r2SCAN+rVV10 run on single Ca atom on free-standing monolayer 1H-MoSe2 with a single Mo vacancy (remark: this method missed its lab check) finished: E_ads at the most favorable site, referenced to the isolated atom, positive for binding = 6.36 eV, energy of the transition state for crossing the sheet, with the free atom as zero = -4.14 eV, lowest-energy-site energy with respect to bulk calcium = -4.12 eV, transition-state energy for passing through the sheet, relative to bulk Ca = -1.91 eV, ΔE_min (ref. adatom on pristine sheet) = -4.93 eV, transition-state energy of through-layer migration, adatom on the pristine layer as reference = -2.72 eV
r2SCAN run on NiSi [Pnma], As-C pair (As on Si's site and C off-centre on a vacant Ni site), MnP type structure, 96-site supercell, 3.41 Å apart, on lattice sites 3.93 Å apart, sharing 1 host neighbour, C beside 4 Si and 1 Ni (remark: not checked against measurements; may include binding to the vacancy beside C; the interaction reaches far, so further shells and periodic images may matter) finished: binding energy of the complex (positive if association is favoured) = 0.135 eV
rev-vdW-DF2 on r2SCAN+rVV10 geometries run on Nb single atom on a free-standing 1H-WS2 monolayer with a single O-for-S substitution in the top S layer (remark: the same calculation in r2SCAN+rVV10 missed its lab check; a lower state that displaces an atom of the sheet isn't counted) finished: E_ads at the most favorable site, referenced to the isolated atom, positive for binding = 2.91 eV, ΔE_min (ref. adatom on pristine sheet) = -0.50 eV
RPBE on r2SCAN+rVV10 geometries run on one Ca atom on free-standing monolayer 1H-MoS2 with Nb in place of one Mo (remark: the same calculation in r2SCAN+rVV10 missed its lab check) finished: E_ads at the most favorable site, referenced to the isolated atom, positive for binding = 2.52 eV, energy of the transition state for crossing the sheet, with the free atom as zero = 5.45 eV, ΔE_min (ref. adatom on pristine sheet) = -1.77 eV, transition-state energy of through-layer migration, adatom on the pristine layer as reference = 6.20 eV
PBEsol on rescaled r2SCAN geometries run on Ru [P63/mmc], interstitial B paired with interstitial H, 96-site supercell, pair separation 3.49 Å, 1 common host neighbor, B coordinated by 6 Ru and H by 6 Ru (remark: not checked against measurements) finished: binding energy of the complex (positive if association is favoured) = -0.039 eV
r2SCAN run on Cu [Fm-3m], substitutional-interstitial V-N pair (V on the Cu site), 108-site cell, d_pair = 3.04 Å, 3 host neighbors in common, CN(N–Cu) = 6 (remark: not checked against measurements; may not be converged with the k-mesh) finished: binding energy of the complex (positive if association is favoured) = -0.027 eV
HSE06+rVV10 on r2SCAN+rVV10 geometries run on one gallium atom on an unsupported 1H-WS2 monolayer with two neighbouring sulfur vacancies on the upper side (remark: the same calculation in r2SCAN+rVV10 missed its lab check) finished: E_ads at the most favorable site, referenced to the isolated atom, positive for binding = 2.49 eV, energy of the transition state for crossing the sheet, with the free atom as zero = 1.47 eV, ΔE_min (ref. adatom on pristine sheet) = -1.48 eV, transition-state energy of through-layer migration, adatom on the pristine layer as reference = 2.47 eV
rev-vdW-DF2 on r2SCAN+rVV10 geometries run on one Cs atom on free-standing monolayer 1T-TiS2 with one S vacancy in the upper face (remark: the same calculation in r2SCAN+rVV10 missed its lab check) finished: E_ads at the most favorable site, referenced to the isolated atom, positive for binding = 3.36 eV, energy of the transition state for crossing the sheet, with the free atom as zero = 2.54 eV, ΔE_min (ref. adatom on pristine sheet) = 0.04 eV, transition-state energy of through-layer migration, adatom on the pristine layer as reference = 5.94 eV